Task: estimate the DFT (r2SCAN) result for Zn2Cr3CoO8 [C2/m].
Answer: magnetization M 0.2 Bohr magnetons per atom

Q: What does DFT (PBE) give for hexagonal LaCrO3 [P6_3/mmc]?
A: The magnetization M is 0.6 Bohr magnetons per atom.